First-principles data

According to r²SCAN, Cr₅O₁₄Sr₅ (R3̄m) has a net spin moment of 0.00 μB/atom.

At the r2SCAN+U level, Ti2VO4 (C2/m) (remark: the magnetic order is undecided) shows a net spin moment of 0.71 μB/atom.

According to r2SCAN+U, O₉Rb₂Ti₄ (C2/m) has a net spin moment of 0.00 μB/atom.

At the r²SCAN level, O₄TiZn₂ (Imma) shows a net spin moment of 0.00 μB/atom.

At the r²SCAN level, Cs2SeS (P21/c) shows a net spin moment of 0.00 μB/atom.

At the r2SCANh level, chalcopyrite As₂BeSn shows a net spin moment of 0.00 μB/atom.

According to r²SCAN, Na₅O₄Y (Immm) has a net spin moment of 0.00 μB/atom.

According to r²SCAN, Y4TaN5 (I4) has a net spin moment of 0.00 μB/atom.